First-principles data

C54 RuAl2 / DFT (PBEsol) / average volume per atom 13.8 Å3/atom
cubic perovskite BaSiO3 in Pm-3m / B3PW91 / average volume per atom 10.9 Å3/atom
TaAuNi2 in I4/mmm / DFT (PBEsol) / average volume per atom 13.6 Å3/atom
BaSr2Te3 in P-3m1 / DFT (PBEsol) / average volume per atom 38.0 Å3/atom
Pb4MgS5 in R-3m, pressurized to 2 GPa / r2SCAN meta-GGA / average volume per atom 24.1 Å3/atom
AgPt2Zn2Ga2 in R-3m / PET-MAD-S 1.6 (machine-learned potential) / average volume per atom 15.9 Å3/atom
SrLaIr4Ge4 in Cmmm / MACE-MPA-0 (machine-learned potential) / average volume per atom 19.2 Å3/atom
Mg2Ni3As in R-3m / MACE-MPA-0 (machine-learned potential) / average volume per atom 13.8 Å3/atom